- amorphous HfO2 surface bearing 6.7 OH groups per nm², reaction O-H* + ZrCp(NMe2)3 → O-Zr(C5H5)(NMe2)2* + HNMe2 (ZrCp(NMe2)3 = (cyclopentadienyl)tris(dimethylamido)zirconium) at a full inhibitor layer of aniline (bound by aniline + OH* → C6H6N* + H2O; 4.2 per nm²), simulation cell cross-section 1.19 nm²: r²SCAN+rVV10 (remark: not checked against measurements; a surface atom is drawn up, over an unknown barrier; one patch of a glass that a learned potential made) adsorbed-product state energy with respect to the isolated reactants 1.07 eV, reaction energy between isolated reactants and isolated products 0.85 eV
- bare TiN(100), iodoethane adsorbed, 1.16 nm² cell: r²SCAN+rVV10 shortest distance from the molecule's I to the surface's Ti 3.06 Å, net Bader charge of the adsorbed molecule -0.03 e
- clean Ru(0001), reaction Hf(OtBu)4 → C16H35HfO4* + H* (by C-H scission; Hf(OtBu)4 = tetrakis(tert-butoxo)hafnium) at a full inhibitor layer of (dimethylamino)trimethylsilane (bound by SiMe3(NMe2) → SiC5H14N* + ½ H2; 1.9 per nm²), 1.57 nm² supercell, gas pressure 10 Pa: transition-state theory on r²SCAN+rVV10 (remark: not checked against measurements; an unconfirmed saddle; the inhibitors move aside, over an unknown barrier; with estimated vibrations) Arrhenius activation energy for reaction from the adsorbed state (250 °C) 1.03 eV, base-10 logarithm of the unimolecular rate constant from the adsorbed state in s⁻¹ at 250 °C 1.4
- clean W(110), reaction [C4H9S]* + WF6 → F* + [C4H9S]WF5* at a full inhibitor layer of butanethiol (bound by BuSH → C4H9S* + ½ H2; 6.1 per nm²), less one molecule per cell,, simulation cell cross-section 1.48 nm²: optB88-vdW//r²SCAN+rVV10 (remark: not checked against measurements; the reference layer relaxed to a lower form) adsorbed-product state energy with respect to the isolated reactants -1.39 eV, reaction energy between isolated reactants and isolated products 2.48 eV
- methylated a-SiO2 (SiOCH model) with 2.8 Si-CH3 and 1.4 OH per nm², reaction C2H3O2* + HCl → AcOH + Cl* at a full inhibitor layer of acetic acid (bound by AcOH + OH* → C2H3O2* + H2O; 0.7 per nm²), simulation cell cross-section 1.45 nm²: r²SCAN+rVV10 (remark: this method missed its lab check on layers' densities and losses; one patch of a glass that a learned potential made; the slab may have a lower form) adsorbed-product state energy with respect to the isolated reactants -0.29 eV, reaction energy between isolated reactants and isolated products 0.10 eV, desorption energy of the gaseous by-product 0.39 eV
- bare Cu(111), reaction [C3H7O]* + Ru(EtCp)2 → EtCp* + [C3H7O]Ru(EtCp) (Ru(EtCp)2 = bis(ethylcyclopentadienyl)ruthenium) at a full inhibitor layer of isopropanol (bound by iPrOH → C3H7O* + ½ H2; 3.4 per nm²), 1.48 nm² cell, gas at 10 Pa: transition-state theory on r²SCAN+rVV10 (remark: not checked against measurements; a lower path may exist; an inhibitor lifts off the surface, over an unknown barrier; from a constrained structure, not a true saddle; includes a rearrangement of the surface; the products lie above the transition state; the top may be a constrained point on the way into the layer; with estimated vibrations) log10 of the net rate per site in s⁻¹ at 150 °C, ignoring competing reactions -26.3, log10 of the net rate per site in s⁻¹ at 250 °C, ignoring competing reactions -20.6, log10 of the net rate per site in s⁻¹ at 350 °C, ignoring competing reactions -16.8